Simulation summary

Crystal & Symmetry & Functional & Frequency of the lowest Γ-point optical mode (negative values denote imaginary frequencies) [cm^-1] \\
\hline
TaV3Ge2C2 & P3m1 & MACE-MPA-0 (machine-learned potential) & 78.25 \\